When Mo(CH<sub>3</sub>)Cl<sub>3</sub> adsorbed on the Mo(111) surface is calculated with rev-vdW-DF2 (remark: some starts fell apart, so it may be short-lived), the maximum Mo-Cl bond length within the adsorbate is 2.75 Å.